DFT results

With mBJ, we obtain for Zn3Se2Te (space group P63mc) a m_h* (harmonic average over directions) of 0.427 m_0.
Calculations on MgInAlO4 (space group R3m) with RPBE yield a m_h* (harmonic average over directions) of 2.620 m_0.
With DFT-PBEsol, we obtain for Pb3HfTi2O9 (space group P4mm) (remark: doubtful: it relaxed to a cell whose proportions differ from the given one's by over 8%) a m_h* (harmonic average over directions) of 0.486 m_0.
In the lab, unstrained ZnO (wurtzite, P63mc) shows a hole mass of 0.59 m_e. Calculations on wurtzite ZnO (space group P63mc) (-1% uniaxial strain along [1-100]) with r2SCAN+D3(BJ)-ATM yield a m_h* (harmonic average over directions) of 0.571 m_0, an E_strained − E_unstrained of 0.452 meV atom⁻¹ and an applied uniaxial stress (σ > 0 for tension) of -1.184 GPa.